Calculated properties

compound; symmetry; system; functional; remark; result
trigonal LiNbO3; -; Ir-on-Nb substitution (Ir_Nb), optimal growth conditions for doping, Ir at -0.66 eV and Nb at -7.72 eV on a chemical-potential scale where the pure elements are 0; r²SCAN with HSE06 band edges; not checked against measurements; "formation energy at the VBM for charge state +4 -4.64 eV; formation energy at the VBM for charge state +3 -3.64 eV; formation energy at the VBM for charge state +2 -2.52 eV; formation energy at the VBM for charge state +1 -1.18 eV; formation energy at the VBM for charge state 0 1.29 eV; formation energy at the VBM for charge state -1 4.06 eV"
RuSi; Pm-3m, No. 221; relaxed [111] tensile loading at a fixed hydrostatic pressure of 8 GPa, with the pressurized crystal as the stress and strain reference; RPBE; "not checked against measurements; in r2SCAN an instability sets in before the peak"; "ideal tensile strength (first maximum of the true stress) 22.4 GPa; engineering strain at the peak of the tensile stress–strain curve 27.5 %"
[Ge(C6H4NO2)(OH)3(H2O)] in water; -; "distorted octahedral, singlet, ligand bound by 1 carboxyl O and 1 ring N; ligand, in any protonation state: picolinate"; ωB97M-V/SMD//B3LYP-D4 with no outer waters; -; "orbital energy of the HOMO -10.296 eV; energy of the lowest unoccupied molecular orbital (which may be diffuse) -0.148 eV; solvation free energy (continuum model) -119.5 kJ/mol; dipole moment μ 11.61 D"
elementary step CH3OH* → CH3* + OH* over Mo(321) in the presence of 9.0 preadsorbed CO species per nm²; -; slab cell with a surface area of 1.11 nm²; rev-vdW-DF2; "the layer has a lower arrangement that the search missed; the search may have missed a lower arrangement of the layer; the barrier may be too low, as DFT didn't follow the whole path"; "d_TS(C-O), breaking bond 2.18 Å; abs(ν_imag) at the TS, rigid slab 371 cm⁻¹; Q_ads^TS (Bader, net) -0.21 e; zero-point energy contribution to the forward activation barrier -0.15 eV"
tellurobismuthite (Bi2Te3); -; Ag in an interstitial position (Ag_i); r²SCAN+rVV10 with HSE06 band edges + a hydrogenic model with r²SCAN's band mass; "a lower state may be missing; spin-orbit coupling matters here, and is left out; less sure for a partly filled d or f shell; this method missed its lab check"; "(+1/0) defect level above the top of the valence band 0.84 eV; (+1/0) defect level below the bottom of the conduction band 0.00 eV"
BN; P63/mmc; layered hexagonal structure, in shear on (0001) along [1-100], other stresses relaxed; r²SCAN+rVV10; this method missed its lab check; "theoretical shear strength at the first true-stress peak 0.36 GPa; theoretical shear strength normalised by the shear modulus 0.057"
bare Ir(111); -; "band of the in-plane vibration of H bonded to three Ir (the lower in wavenumber of 2 such; one mode per cell) at the reacting site before the step SiH3* → SiH2* + H* (earlier: SiH4 dissociates at its bond to H), 1.0 nm² cell"; r²SCAN+rVV10; "not checked against measurements; one H had left the Si atom beforehand, which the equation doesn't show"; absolute IR intensity A per cell (E-field perpendicular to the surface) 0.1 km/mol
beta-Ga2O3; C2/m; C on O's site next to Si on Ga's site, charge 0, at a 3-fold site of O and a 4-fold site of Ga, C1 symmetry, local vibrational mode: the 2nd highest of 4; DFT (r2SCAN); "its lab check passed, but had no case like this; may lie within the host's longitudinal optical band"; Δω_harm (²⁸Si→³⁰Si at defect Si) -8.6 cm⁻¹
N substituting for O near the a-Al2O3/a-InGaZn4O7 interface; -; 0.0 Å from interface 1 in a-Al2O3, coordinated by 2 Al and 2 Zn; DFT (r2SCAN); "one site in one model; the glass itself may hold the carrier; not converged with the cell's size; the same calculation in HSE06 missed its lab check"; (+1/-1) charge transition level above the a-InGaZn4O7 VBM 0.68 eV
gas-phase dissociation Zr(NHMe)(NMe2)3⁺ → Zr(NMe2)3⁺ + NHMe; -; -; ωB97M-V//ωB97X-D3(BJ); not checked against measurements; D(0 K) 2.36 eV
interstitial-type O defect near the boundary of non-crystalline HfO2 on non-crystalline InGaZnO4; -; interface 1, 1.1 Å into a-InGaZnO4, bonds to 1 Hf + 1 O + 1 Zn (q = +2) and to 2 In + 1 Zn (q = -2); hybrid DFT (HSE06); one site in one model; "total spin magnetization in charge state +1 1 Bohr magnetons; minimum bond length at the O atom (O–O bond), charge state +1 1.298 Å; IAO charge of the O atom, charge state +1 -0.19 e; largest Hirshfeld-projected spin on any one atom, an O atom, charge state +1 0.55 Bohr magnetons"
RhSi; Pnma, No. 62; Br in an interstitial position (Br_i), energetically most favorable site, Br dislodges Si and takes its place, 6 Rh and 4 Si around Br, host Si moved off regular sites, for HBr decomposing to dissolved Br and free H2; DFT (r2SCAN); "not checked against measurements; the lowest interstitial has a host atom off its site, which may take a high barrier to reach; the small cell strains the interstitial, raising its energy"; "dissolution energy neglecting zero-point vibrations 6.11 eV; zero-point-corrected energy of solution ΔE_sol 6.11 eV"
amorphous In-Ga-Zn-O (In:Ga:Zn = 1:4:1); -; "O atom (neighbours Ga at 1.83 Å (which has 4 O), Ga at 1.97 Å (5 O), In at 2.16 Å (5 O); 3.82 Å from the defect) at an O vacancy (charge 0; the missing O was bonded to 1 Ga and 2 Zn; nearest metals Zn at 1.5 Å, Ga at 1.7 Å, Zn at 1.9 Å, Ga at 3.2 Å and In at 3.6 Å), spectrum broadened by 1 eV, photon energies calibrated using the experimental ZnO peak"; r²SCAN with a full core hole; "such values missed their lab check; a learned potential made the glass; includes a lasting rearrangement of the glass"; "onset energy of the oxygen K-edge NEXAFS spectrum at the 0.25 Mb level 532.17 eV; intensity-weighted mean energy of the O K-edge absorption (528–548 eV) 538.55 eV; oxygen K-edge absorption peak energy (1st of 3 peaks) 534.7 eV; energy of the 2nd of 3 peaks in the O K-edge XANES 536.0 eV; O K-edge XAS peak energy E_peak (3rd of 3) 539.0 eV"
gaseous HfCl4(SMe2); -; name: tetrachloro(dimethyl sulfide)hafnium; G0W0@ωB97X-D3(BJ)//ωB97X-D3(BJ); not checked against measurements; "E_B of occupied level 1 (numbered from the HOMO, degenerate levels grouped) 10.4 eV; E_B of occupied level 2 (numbered from the HOMO, degenerate levels grouped) 11.2 eV; E_B of occupied level 3 (numbered from the HOMO, degenerate levels grouped) 11.6 eV; E_B of occupied level 4 (numbered from the HOMO, degenerate levels grouped) 12.2 eV; E_B of occupied level 5 (numbered from the HOMO, degenerate levels grouped) 12.5 eV; E_B of occupied level 6 (numbered from the HOMO, degenerate levels grouped) 12.8 eV"
a bilayer of GaSe-type Ga2SeTe (Se-Ga-Ga-Te from the bottom) in AbbA CbbC stacking; -; sites lettered from the bottom, anions in capitals; rev-vdW-DF2; not checked against measurements; "E_VBM − E_vac (top side) -5.022 eV; CBM energy referenced to the top-surface vacuum level -4.176 eV"
protonolysis reaction WO2Cl2(g) + CH3SH(g) → WO2(CH3S)Cl(g) + HCl(g); -; -; PBE0-D3(BJ)//ωB97X-D3(BJ); the same calculation in ωB97M-V missed its lab check on transition metals' reaction enthalpies; Δ_rH(298 K) 17.9 kJ/mol